Within LAK on r2SCAN geometries, an O atom (bonded to 3 Ga; 2.83 Å from the defect) at interstitial H (charge +1; as a hydroxyl; nearest metals Ga at 2.4 Å, In at 2.7 Å, Ga at 2.8 Å, Zn at 2.9 Å and In at 3.5 Å) in amorphous InGaZnO4 of low density (5.53 g/cm³) (remark: such values missed their lab check; a learned potential made the glass) is found to have a ¹⁷O QCC (C_Q) of -3.95 MHz.